First-principles data

Crystal  Space group  Functional  Result
Hf6IrSn  No. 148  r²SCAN  volume 21 A^3/atom
GdSn2  No. 63  r²SCAN  electric field gradient V_zz at Gd -1.80 ×10²¹ V/m²; Gd quadrupolar asymmetry parameter η_Q 0.21; absolute value of the nuclear quadrupole coupling constant of gadolinium 55.2 MHz; maximum gadolinium nuclear quadrupole resonance (NQR) frequency 27.8 MHz
InPdSc2  No. 123  r²SCAN  resistivity × MFP, worst axis 16.2 ×10⁻¹⁶ Ω m²
AuGe2  Pnnm  r²SCAN  ħω_p 5.59 eV; square root of the mean-square Fermi velocity 9.73 ×10⁵ m/s; product of resistivity and mean free path 15.9 ×10⁻¹⁶ Ω m²; smallest principal plasma frequency 3.69 eV; maximum Drude plasma frequency 6.68 eV; ρλ along the most favorable axis 10.9 ×10⁻¹⁶ Ω m²
Ge3La6Se14  No. 143  r²SCAN+rVV10 shifted to the HSE06 gap  refractive index at 589 nm (E ⊥ c) 3.18; n (E ∥ c, λ = 589 nm) 3.24
FeTe12V5  No. 11  HSE  computed band gap 0.0 eV
Mg2S8Ti3Y  No. 166  r²SCAN  number of 4d electrons per yttrium atom in filled states 1.8; number of 3d electrons per titanium atom in filled states 2.6; occupied Ti 3d band center relative to the valence band maximum -2.71 eV; number of 3p electrons per sulfur atom in filled states 4.9; occupied S 3p band center relative to the valence band maximum -3.69 eV
Cu2Ni2Sc3  No. 12  r²SCAN  E_f -0.3 eV atom⁻¹
Cs2F12NpV3  No. 166  r²SCAN+U  first-neighbor distance r(V–F) 2.01 angstrom; first-neighbor distance r(Np–F) 2.38 angstrom; first-neighbor distance r(Cs–F) 2.92 angstrom
Pt3TiZn2  No. 164  r²SCAN  first-neighbor distance r(Ti–Pt) 2.62 angstrom; first-neighbor distance r(Pt–Zn) 2.65 angstrom
BaCl5MnTl  No. 15  r²SCAN+U+rVV10  ⟨q_Bader⟩(Tl) 0.78 e; ⟨q_Bader⟩(Ba) 1.62 e; ⟨q_Bader⟩(Mn) 1.42 e; ⟨q_Bader⟩(Cl) -0.76 e
AsNb3Te3  No. 176  r²SCAN  lightness in the CIE L*a*b* color space 69; colour parameter a* -2; CIE b* 5; CIELAB chroma C* 5